ωB97M-V//ωB97X-D3(BJ) run on gas-phase dissociation Mo(vtms)(CO)4⁺ → Mo(vtms)(CO)3 + CO⁺, vtms: vinyltrimethylsilane (remark: not checked against measurements; far from the other functionals; a structure keeps a stray imaginary mode) finished: reaction energy for dissociation at 0 K = 8.32 eV
ωB97M-V//ωB97X-D3(BJ) run on gas-phase reaction SnCl4(PH3)⁻ (weakly bound complex) → SnCl3(PH3) + Cl⁻ (remark: not checked against measurements) finished: reaction energy for dissociation at 0 K = 2.41 eV
ωB97M-V//ωB97X-D3(BJ) run on gas-phase dissociation Zr(SiH3)(NMe2)3⁺ → Zr(SiH3)(NMe2)2⁺ + NMe2 (remark: not checked against measurements) finished: reaction energy for dissociation at 0 K = 2.54 eV
ωB97M-V//ωB97X-D3(BJ) run on gas-phase dissociation SbCl3(OMe2)⁺ → SbCl2(OMe2) + Cl⁺ (remark: not checked against measurements) finished: reaction energy for dissociation at 0 K = 7.07 eV
ωB97M-V//ωB97X-D3(BJ) run on gas-phase dissociation Zr(vinyl)(NMe2)3⁻ → Zr(NMe2)3⁻ + C2H3 (remark: not checked against measurements; the ion is at best metastable) finished: reaction energy for dissociation at 0 K = 3.40 eV
ωB97M-V//ωB97X-D3(BJ) run on gas-phase dissociation MgCp(NHtBu)⁻ → MgCp⁻ + NHtBu (remark: not checked against measurements; the ion is at best metastable) finished: reaction energy for dissociation at 0 K = 2.20 eV
ωB97M-V//ωB97X-D3(BJ) run on gas-phase dissociation PtHMe(cod)⁻ → PtMe(cod) + H⁻, cod: 1,5-cyclooctadiene (remark: not checked against measurements; the ion is at best metastable; a dipole-bound anion wouldn't show in this basis) finished: reaction energy for dissociation at 0 K = 2.60 eV
ωB97M-V//ωB97X-D3(BJ) run on gas-phase dissociation LaPhCl2⁺ (rearranged) → LaPhCl⁺ + Cl (remark: not checked against measurements) finished: reaction energy for dissociation at 0 K = 3.15 eV
ωB97M-V//ωB97X-D3(BJ) run on the gas-phase dissociation NbCl5(C2H4)⁻ → NbCl4(C2H4)⁻ + Cl (remark: not checked against measurements) finished: reaction energy for dissociation at 0 K = 3.13 eV
ωB97M-V//ωB97X-D3(BJ) run on gas-phase dissociation HfF(NMe2)2⁺ → HfF(NMe2) + NMe2⁺ (rearranged) (remark: not checked against measurements) finished: reaction energy for dissociation at 0 K = 3.52 eV
ωB97M-V//ωB97X-D3(BJ) run on gas-phase dissociation Co(CO)(NO)(py)⁻ → Co(CO)(py) + NO⁻, py: pyridine (remark: not checked against measurements; spin-contaminated) finished: reaction energy for dissociation at 0 K = 2.38 eV
ωB97M-V//ωB97X-D3(BJ) run on gas-phase dissociation PtCl2(tmeda)⁺ → PtCl2 + tmeda⁺, tmeda: tetramethylethylenediamine (remark: not checked against measurements) finished: reaction energy for dissociation at 0 K = 2.89 eV
ωB97M-V//ωB97X-D3(BJ) run on gas-phase dissociation GaMe(NMe2)2⁺ → GaMe(NMe2) + NMe2⁺ (rearranged) (remark: not checked against measurements) finished: reaction energy for dissociation at 0 K = 1.67 eV
ωB97M-V//ωB97X-D3(BJ) run on gas-phase dissociation Mg(SMe)2⁺ → Mg(SMe) + SMe⁺ (rearranged) (remark: not checked against measurements) finished: reaction energy for dissociation at 0 K = 2.60 eV
ωB97M-V//ωB97X-D3(BJ) run on gas-phase elimination of the NiPr2⁻ anion from TeCl(NiPr2)⁻ to leave TeCl (remark: not checked against measurements) finished: reaction energy for dissociation at 0 K = 2.71 eV
ωB97M-V//ωB97X-D3(BJ) run on gas-phase dissociation V(OH)(OEt)3⁺ → V(OH)(OEt)2 + OEt⁺ (rearranged) (remark: not checked against measurements) finished: reaction energy for dissociation at 0 K = 2.53 eV
ωB97M-V//ωB97X-D3(BJ) run on the gas-phase dissociation InCl3(CO)⁻ (in loosely held pieces) → InCl3⁻ + CO (remark: not checked against measurements) finished: reaction energy for dissociation at 0 K = 0.05 eV
ωB97M-V//ωB97X-D3(BJ) run on gas-phase dissociation MoO2(NH2)(iPr-amd)⁺ → MoO(NH2)(iPr-amd)⁺ + O, iPr-amd: N,N'-diisopropylacetamidinato (remark: not checked against measurements) finished: reaction energy for dissociation at 0 K = 3.79 eV